DFT results

We ran DFT-r2SCAN on Th<sub>2</sub>La<sub>2</sub>NaB (space group P-3m1) (remark: the magnetic order is undecided) and found that its net magnetic moment is 0.14 μB/atom.